Ac3TaO7 [Cmcm] by r2SCAN -> average electron effective mass 2.20 m0